Computed values

Within r2SCAN+rVV10//rev-vdW-DF2, the reaction Ru(cymene)* → Ru* + cymene* on Ru(10-11) (cymene: p-cymene) (remark: this method puts whole depositions too far uphill) is found to have a ΔE of reaction with adsorbates at infinite separation of -0.35 eV.
the dissociation of adsorbed AlBr into adsorbed Al and Br on Mo(111) was studied in rev-vdW-DF2 (remark: this method puts whole depositions too far uphill), where its ΔE of reaction with adsorbates at infinite separation equals -0.50 eV.